[r²SCAN] titanium nitride Ti4N3 (R-3m, No. 166), S substituting for N (SN) (site 2 of 2), site fraction 1/12: lattice constant a = 3.034 Å, lattice constant c = 29.16 Å, mean distance from the doped site to its 6 nearest neighbours = 2.277 Å, change in volume per atom = 3.666 %
[GGA-PBEsol] Ti-Nb-Ru compound Ti3Nb2Ru5 (P2/m, No. 10), (110) face, 11.2 Å thick film: density of states within about 0.2 eV of the Fermi level = 0.686 states/eV per atom
[DFT-LDA] Nb-Rh compound NbRh3 (Pm-3m, No. 221), (111) face, 8.9 Å thick film: density of states within about 0.2 eV of the Fermi level = 1.079 states/eV per atom
[HSE] Zr2NbAg, (110) film, about 7 Å thick, with Cd for the outermost Ag: calculated band gap = 0.0 eV
[r²SCAN] Tl2PbHfSe4 (C2/c), neutral Pb vacancy, 32-atom cell, from the pure elements: formation energy = 2.7 eV
[HSE] Ti-Mo-Cu compound Ti6MoCu (I4/mmm, No. 139), (100) face, 4.3 Å thick film: calculated band gap = 0.0 eV
[TASK] Ta-Mo compound TaMo (P4mm, No. 99), neutral Ta vacancy (VTa) (next to 8 Mo), 24-atom supercell: density of states within about 0.4 eV of the Fermi level = 0.751 states/eV per atom
[HSE] SrIn2O4 (Fd-3m): formation energy = -2.0 eV per atom
[r²SCAN] Ta-Rh-Pt compound Ta6RhPt5 (Immm, No. 71), neutral Rh antisite on the Ta site (RhTa) (next to 6 Pt, 2 Rh and 4 Ta), 36-atom supercell: mean outward shift of the defect site's first shell of neighbours = -0.026 Å, largest shift of a host atom = 0.078 Å
[HSEsol] tin tantalum niobium oxide SnTaNbO6 (Cm, No. 8), (010) face, 7.7 Å thick film: ionization potential = 6.9 eV
[vdW-DF-C09] Sc2TaNbGe2 (P-4m2), (001) surface, 7.4 Å film: work function = 2.1 eV
[HSE] lanthanum nickel copper germanide La2NiCuGe2 (P-6m2, No. 187), (11-20) face, 8.3 Å thick film: density of states within about 0.2 eV of the Fermi level = 0.671 states/eV per atom
[GGA-PBEsol] Cd4Zn4SSe7 (P3m1), neutral Cd vacancy (site 4 of 4), 48-atom cell, from the pure elements: formation energy = 2.7 eV
[HSE] cesium copper fluoride CsCuF3 (P4/mbm, No. 127), (100) face, 6.4 Å thick film: calculated band gap = 3.8 eV
[DFT-LDA] HgGeSe (P21/m), (010) surface, 5.9 Å film: electron affinity = 4.1 eV
[r²SCAN] Hf3Sn2S5Se5 (P3m1, No. 156), neutral S antisite on the Sn site (SSn) (site 2 of 2), supercell size: 45 atoms, reference: pure elements (remark: doubtful: it includes the strain energy of another functional's geometry): formation energy = 2.8 eV
[GGA-PBEsol] Ca-Zn-Ga-Al compound Ca2ZnGa4Al3 (P-4m2, No. 115), Ag substituting for Zn (AgZn), site fraction 1/4: density of states within about 0.4 eV of the Fermi level = 0.227 states/eV per atom
[PET-OMat-S (machine-learned potential)] Ir3Ni5Si8 (Cm), neutral Si vacancy (site 5 of 6), 32-atom cell, from the pure elements: formation energy = 2.3 eV
[HSEsol] Zr2Ti2GeSi (P4mm, No. 99), neutral Si antisite on the Ge site (SiGe), 24-atom supercell: density of states within about 0.4 eV of the Fermi level = 0.632 states/eV per atom
[PBEsol+DMFT] Zr-Ti-Mn-Ru compound ZrTiMnRu (F-43m, No. 216): largest lasting moment of a d shell in the paramagnet = 0.555 μB, largest instantaneous moment of a d shell = 1.980 μB, mass enhancement of the quasiparticles = 1.410
[HSE] BaGeO3 (P212121): calculated band gap = 5.5 eV
[AM05] Cd3AlGa2Bi3Te3 (Cm, No. 8) (remark: doubtful: it includes the strain energy of another functional's geometry): formation energy = -0.2 eV per atom
[BEEF-vdW] tantalum niobium nickel silicide TaNb3Ni2Si4 (Cm, No. 8): formation energy = -0.7 eV per atom
[MS2] Al4TeS3 (Pm-3m, No. 221): density of states within about 0.4 eV of the Fermi level = 0.323 states/eV per atom
[rVV10] indium hafnium selenide In2HfSe3 (P21/m, No. 11), 2D form, 2 monolayers: electron affinity = 3.8 eV
[DFT-LDA] γ-InSe (R3m), Re substituting for In (site 2 of 2), 1 in 14 (remark: doubtful): calculated widest gap near the Fermi level = 0.225 eV [measured: undoped InSe (γ, R3m): band gap 1.25 eV (single crystal, 298 K, PL peak energy, exfoliated multilayer flake about 20 nm thick, photoluminescence)]
[r²SCAN+SOC] ScAsTe (P4/nmm, No. 129) (remark: doubtful: it includes the strain energy of another functional's geometry): formation energy = -1.1 eV per atom
[HSE] Sr-Ag-In compound Sr2Ag2In, (101) thin film, ~9 Å thick, indexed on the ordered crystal's axes, outermost Sr replaced by Ba: density of states within about 0.2 eV of the Fermi level = 0.524 states/eV per atom
[DFT-LDA] molybdenum nitride MoN (P63/mmc, No. 194): density of states within about 0.4 eV of the Fermi level = 0.435 states/eV per atom
[MACE-MPA-0 (machine-learned potential)] Ta2WMn (Pmma): volume = 16 Å³ per atom
[GGA-PBEsol] MAX-phase Hf2AlC: volume = 16 Å³ per atom
[GGA-PBEsol] Hg7SeTe6 (Cm, No. 8), neutral Hg antisite on the Te site (HgTe) (site 4 of 6), supercell size: 42 atoms, reference: pure elements (remark: doubtful): formation energy = 1.5 eV